Computed values

missing N atom near the interface of a Si$_{3}$N$_{4}$ film on Si(111), interface 1, depth 2.4 Å into a-Si$_{3}$N$_{4}$, 3 silicon neighbors by TASK (remark: one site in one model; one charge is only metastable; the defect moves or rebonds away from this site; the same calculation in HSE06 missed its lab check) → trap energy E$_{T}$ − E$_{V}$ for the 0/-1 transition, referenced to the Si valence band -0.54 eV
monoclinic HfO$_{2}$, $\mathrm{In_{Hf}}$-$\mathrm{Cu_{i}}$ complex, charge +1, spin 1/2, about C1 symmetry, nucleus: O with 1 Cu at 1.91 Å and 3 Hf at 2.13 to 2.20 Å, 1.91 Å from the atom with the most spin by HSE → principal component of A(¹⁷O) with the smallest absolute value -16.3 MHz, intermediate-magnitude principal value of the ¹⁷O hyperfine tensor -16.4 MHz, ¹⁷O HFC principal value A$_{ii}$ (greatest in magnitude) -63.9 MHz, core-polarization contribution to the ¹⁷O isotropic hyperfine coupling constant 12.6 MHz